Calculated properties

tetragonal Cs₇Cr₂F₁₁ in I4/mmm | r2SCAN+U | energy of formation: -2.9 eV per atom